First-principles data

Crystal  System  Functional  Remark  Open-circuit longitudinal sound velocity along the c axis [km/s]
wurtzite GaN with Ca on 8.33% of the cation sites and Ti on 8.33% of the cation sites  stress-free, one quasi-random Ga40Ca4Ti4N48 cell  DFT (r2SCAN)  not checked against measurements  7.52